First-principles data

Calculations on La3Pd3Zn [Cmcm] with r²SCAN yield an unscreened Drude plasma energy of 2.90 eV, a minimum Drude plasma frequency over polarization directions of 2.29 eV, a lowest plasmon frequency of 10.84 eV, a plasmonic quality factor −ε1/ε2 at 633 nm of 0.47, a fraction of incident sunlight absorbed by an opaque specimen of 40 % and a daylight transmission at 10 nm thickness of 36 %.

With r²SCAN, we obtain for Ti2TaPb [P4/mmm] a small-sphere absorption in water over the 400–700 nm range of 11 μm²/μm³ and a small-sphere absorption in water over the 700–1350 nm range of 4.4 μm²/μm³.

With r²SCAN, we obtain for LaMgGeSi [I4₁/amd, No. 141] a bulk modulus of 72 GPa.

With r²SCAN, we obtain for Mg8Rh2Ga [C2/m] (remark: metallic, and in good metals electrons carry most of the heat) a ratio of bulk to shear moduli (K/G) of 2.05, a P-wave velocity VP of 5.09 km/s, a speed of sound (transverse waves) of 2.77 km/s, an average speed of sound of 3.09 km/s, a Debye characteristic temperature of 349 K and a minimum phonon thermal conductivity of 0.85 W/m·K.

Calculations on Gd₆TcO₁₂ [R3̄, No. 148] with r²SCAN yield a volume of 14.0 Å3/atom.

With r²SCAN, we obtain for Ca₃PtAl₃Sn₂ [P6̄2m, No. 189] an imaginary dielectric function ε2 (interband only) at 3 eV of 13 and an imaginary dielectric function ε2 (interband only) at 5 eV of 5.8.

Calculations on Sr₂CuGe₃ [Fmmm, No. 69] with r²SCAN yield an electronic DOS at the Fermi energy of 0.13 per eV per atom.

With r²SCAN, we obtain for Ti₆GaC [R3̄, No. 148] (remark: metallic, and in good metals electrons carry most of the heat) a ratio of bulk to shear moduli (K/G) of 2.10, a P-wave velocity VP of 6.52 km/s, a speed of sound (transverse waves) of 3.52 km/s, an average speed of sound of 3.93 km/s, a Debye characteristic temperature of 469 K and a minimum phonon thermal conductivity of 1.2 W/m·K.

Calculations on RbH₃Te [Pnnm, No. 58] with HSE06 yield a calculated Eg (direct) of 1.57 eV, a calculated band gap in the presence of spin-orbit coupling of 1.17 eV and a calculated Eg^dir (with SOC) of 1.49 eV.

With r²SCAN, we obtain for Ca₂NiRh₄As₃ [P4̄m2, No. 115] an on-site magnetic moment m_Ni of 0.70 Bohr magnetons.

With r²SCAN+rVV10, we obtain for C₃₂H₂₀N₄ [P1̄, No. 2] an elastic stiffness C44 of 6.2 GPa, an elastic stiffness C55 of 11.2 GPa, an elastic stiffness C66 of 5.1 GPa, an elastic stiffness C14 of 2.8 GPa, an elastic stiffness C15 of -8.5 GPa and an elastic stiffness C16 of 1.7 GPa.

Calculations on C₆H₁₆Cl₂GeP₂ [C2/c, No. 15] with r²SCAN+rVV10 yield an elastic stiffness C11 of 22.1 GPa, an elastic stiffness C12 of 9.6 GPa, an elastic stiffness C13 of 8.2 GPa, an elastic stiffness C22 of 23.1 GPa, an elastic stiffness C23 of 8.7 GPa and an elastic stiffness C33 of 27.3 GPa.